Simulation summary

Calculations on a neutral aluminum interstitial (Al_i) in Y3Ir2NiAl3 intermetallic (P31m) (27-atom cell, from the pure elements) with LAK (remark: doubtful: it includes the strain energy of another functional's geometry) yield a defect formation energy of 2.6 eV.
Calculations on a (100) slab of RhCaSiN (P4/nmm) (3.9 Å film) with r2SCAN meta-GGA yield a CBM depth below vacuum of 3.4 eV.
Calculations on Pt2PdAl intermetallic (P4/mbm) with r2SCAN meta-GGA yield a N(E) within ~0.4 eV of EF of 0.572 states/eV per atom.
Calculations on a (100) slab of CoPt2 intermetallic (I4/mmm) (5.4 Å film) with vdW-DF-cx (remark: doubtful: it includes the strain energy of another functional's geometry) yield a surface energy per unit area of 2.7 J m-2.
With r2SCAN meta-GGA, we obtain for a neutral niobium interstitial (Nb_i) in Nb10Si6C (P-31m) (34-atom cell) a maximum atomic displacement in the host lattice of 0.281 Å.
With HSE06 hybrid DFT, we obtain for a (0001) slab of MnNi3 intermetallic (R-3m) (10.1 Å film) (remark: doubtful) a work function Φ of 4.0 eV.
Calculations on the neutral calcium vacancy (V_Ca) in calcium iridium platinum silicide (Ca2IrPt3Si4) (P-4m2) (30-atom cell) with HSE06 hybrid DFT yield a N(E) within ~0.4 eV of EF of 0.290 states/eV per atom.
Calculations on calcium copper oxide (Ca3Cu2O5) (Immm) with r2SCAN+rVV10 yield a N(E) within ~0.4 eV of EF of 0.186 states/eV per atom.
Calculations on zirconium on the gallium site (Zr_Ga) (site 1 of 3) in gallium telluride (Ga7Te10) (R32) (1 in 14) with r2SCAN meta-GGA yield a ΔE_sub of 0.7 eV.
Calculations on rhenium on the silicon site (Re_Si) in wurtzite-stannite ZnCu2SiS4 (1 in 4) with r2SCAN+D3(BJ) yield a total spin magnetic moment of the cell of 1 Bohr magnetons and a maximum site-projected spin moment of 0.481 Bohr magnetons.
Calculations on a (100) slab of Ga2STe2 (Imm2) (12.3 Å film) with r2SCAN meta-GGA yield an ionization potential (IP) of 5.7 eV.
Calculations on lanthanum on the calcium site (La_Ca) in Ca2Cs2PAs (P4mm) (1 in 8) with DD-r2SCANH (remark: doubtful) yield a total spin magnetic moment of the cell of 0.250 Bohr magnetons and a maximum site-projected spin moment of 0.044 Bohr magnetons.
With HSE06 hybrid DFT, we obtain for a (010) slab of scandium sulfide (Sc2S3) (C2/c) (21.7 Å film) an average nearest-neighbour interatomic distance of 2.501 Å, a height difference between the highest and lowest nuclei in the film of 20.07 Å and a shortest interatomic distance of 2.399 Å.
With HISS, we obtain for PbGe2Br6 (C2/m) a me* of 0.41 m0.
With HSE12s, we obtain for a (100) slab of hafnium titanium silicide (HfTi2Si2) (P4/mbm) (10.3 Å film) a work function Φ of 3.9 eV.
With SCAN, we obtain for B3PAsSb (Cm) a calculated VBM–CBM gap of 0.9 eV.